When hcp Sn in P63/mmc is calculated with GGA-PBEsol, the density of states within about 0.2 eV of the Fermi level is 0.511 states/eV per atom and the mean Fermi velocity is 12.43 10⁵ m/s. When TaC2 in P6/mmm, #191 is calculated with SCAN, the density of states within about 0.2 eV of the Fermi level is 0.428 states/eV per atom and the mean Fermi velocity is 8.134 10⁵ m/s. When HfTi4MoSi4 in P4/m (+1.2% uniaxial strain along [110]) is calculated with GGA-PBEsol, the density of states within about 0.2 eV of the Fermi level is 0.459 states/eV per atom, the energy relative to the unstrained cell is 1.761 meV/atom and the uniaxial stress, positive in tension is 3.232 GPa. We ran LAK on Co4PdFe in Pmm2 and found that its density of states within about 0.2 eV of the Fermi level is 0.677 states/eV per atom, its spin polarisation near the Fermi level is -64.48 % and its largest spin moment on one atom is 3.069 μB. When LaLuAsBi in R3m, #160 is calculated with rSCAN, the density of states within about 0.2 eV of the Fermi level is 0.132 states/eV per atom. When Y2Ni4AlGe3 in P-4m2, #115 (+3% [100] uniaxial strain, lateral dimensions fixed) is calculated with GGA-PBEsol, the density of states within about 0.2 eV of the Fermi level is 0.617 states/eV per atom, the energy relative to the unstrained cell is 8.890 meV/atom and the uniaxial stress, positive in tension is 5.939 GPa. We ran GGA-PBEsol on BiTe (bismuth monotelluride) in Fm-3m, #225 (-0.75% (001) biaxial strain) and found that its density of states within about 0.2 eV of the Fermi level is 0.747 states/eV per atom, its mean Fermi velocity is 12.31 10⁵ m/s, its energy relative to the unstrained cell is 1.928 meV/atom and its mean in-plane stress, positive in tension is -1.146 GPa. We ran r²SCAN on SrLaPt2P2 in P-3m1, #164 (ε_biax = +2% in the (0001) plane, all other strains zero) and found that its density of states within about 0.2 eV of the Fermi level is 0.206 states/eV per atom and its mean in-plane stress, positive in tension is 5.625 GPa. We ran r²SCAN on ZrTiGe in P-62m, #189 (at a pressure of 10 GPa) and found that its density of states within about 0.2 eV of the Fermi level is 0.553 states/eV per atom. When TiRu5Al4 in P4/mmm, #123 (at a pressure of 2.5 GPa) is calculated with GGA-PBEsol, the density of states within about 0.2 eV of the Fermi level is 0.747 states/eV per atom. When InAuAs2 in C2/m (+1.6% biaxial strain in the (001) plane) is calculated with WC, the density of states within about 0.2 eV of the Fermi level is 0.253 states/eV per atom and the mean Fermi velocity is 8.700 10⁵ m/s. When 2H-tantalum disulfide in P6_3/mmc, #194 (+0.5% (0001) biaxial strain) is calculated with rVV10, the density of states within about 0.2 eV of the Fermi level is 0.844 states/eV per atom, the energy relative to the unstrained cell is 0.850 meV/atom and the mean in-plane stress, positive in tension is 1.231 GPa. We ran GFN1-xTB (tight binding) on a sheet of NbMoS4 (+2% biaxial strain in its plane) and found that its density of states within about 0.2 eV of the Fermi level is 0.944 states/eV per atom, its energy relative to the unstrained cell is 7.624 meV/atom and its mean in-plane stress, positive in tension is 1.707 N/m. We ran GGA-PBEsol on LaCoSi in P4/nmm and found that its density of states within about 0.2 eV of the Fermi level is 0.511 states/eV per atom, its spin polarisation near the Fermi level is 35.05 %, its largest spin moment on one atom is 0.367 μB, its magnetocrystalline anisotropy (positive for an easy axis) is -0.012 meV/atom, its magnetocrystalline anisotropy per volume (positive for an easy axis) is -0.104 MJ/m³ and its orbital moment of the most magnetic element is 0.011 μB. We ran HSE06+D3(BJ) on CrIrTe in Cmcm, #63 (at a pressure of 2 GPa) and found that its density of states within about 0.2 eV of the Fermi level is 0.236 states/eV per atom. We ran r²SCAN on Au3Pd in I4/mmm, #139 and found that its density of states within about 0.2 eV of the Fermi level is 0.299 states/eV per atom, its mean Fermi velocity is 9.883 10⁵ m/s, its shear modulus (Hill average) is 26.55 GPa, its Young's modulus (Hill average) is 75.50 GPa, its elastic constant C11 is 186.4 GPa and its elastic constant C12 is 134.9 GPa.